First-principles data

the transition state of the gas-phase silylation ZnCl2 + Si2H6 → Zn(SiH3)Cl + SiH3Cl (singlet path) was studied in ωB97X-D3(BJ), where its Zn···Cl separation in the bond undergoing cleavage equals 2.37 angstrom, its MBO of the breaking Zn–Cl bond equals 0.51, its silicon–silicon separation in the breaking bond equals 2.66 angstrom, its Mayer bond order for the silicon–silicon bond being cleaved equals 0.48, its distance between the Zn and Si atoms of the bond being made equals 2.44 angstrom and its Mayer bond order (MBO) of the Zn–Si bond being formed equals 0.61.
gaseous ZnCl(dmae) (dmae: 2-dimethylaminoethoxo) was studied in PBE0-D3(BJ), where its interatomic distance between the central zinc atom and the chlorine atom of the ligand equals 2.109 angstrom, its interatomic distance between the central zinc atom and the oxygen atom of the ligand equals 1.821 angstrom, its interatomic distance between the central zinc atom and the nitrogen atom of the ligand equals 2.155 angstrom, its q(Zn) of the central atom, IAO equals 1.40 e and its central-atom Zn charge from Bader charge analysis equals 1.17 e.
Within ωB97X-D3(BJ), gaseous ZnCl(acac) (name: (acetylacetonato)chlorozinc) is found to have a distance between the zinc and chlorine atoms of 2.121 angstrom, a r(Zn-O) (center to ligand) of 1.924 angstrom, a bond angle ∠(Cl–Zn–O) of 132 ° and a θ_O-Zn-O of 97 °.
gaseous ZnCl2(NMe3) (name: dichloro(trimethylamine)zinc) was studied in ωB97X-D3(BJ), where its r(Zn-Cl) (center to ligand) equals 2.146 angstrom, its distance between the zinc and nitrogen atoms equals 2.102 angstrom, its θ_Cl-Zn-Cl equals 143 °, its smallest ∠(Cl–Zn–N) equals 106 ° and its widest Cl–Zn–N angle equals 110 °.
the product complex of the gas-phase ligand exchange ZnCl2 + Al(C2H5)3 → Zn(C2H5)Cl + Al(C2H5)2Cl (singlet) was studied in ωB97X-D3(BJ), where its length of the Zn–Cl bond that is cleaved in the reaction equals 2.35 angstrom, its Mayer bond order of the Zn–Cl bond broken in the reaction equals 0.53, its length of the Al–C bond that is cleaved in the reaction equals 4.96 angstrom, its Mayer bond order of the Al–C bond broken in the reaction equals 0.00, its Zn–C separation for the bond created by the reaction equals 1.95 angstrom and its Zn–C Mayer BO (bond made in the reaction) equals 1.06.
the gas-phase ligand exchange ZnCl2 + Zn(C2H5)2 → Zn(C2H5)Cl + Zn(C2H5)Cl was studied in ωB97X-D3(BJ), where its d(Zn-Cl) for the reacting bond of reactant 1 equals 2.08 angstrom, its Zn-Cl Mayer BO (reacting bond, reactant 1) equals 1.10, its Hirshfeld stockholder charge of the first reactant's zinc atom equals 0.56 e, its bond distance d(Zn–C) (reactant 2, reacting bond) equals 1.96 angstrom, its Mayer bond order in reactant 2 of the Zn–C bond involved in the reaction equals 0.97 and its Hirshfeld (stockholder) charge of zinc in the second reactant equals 0.48 e.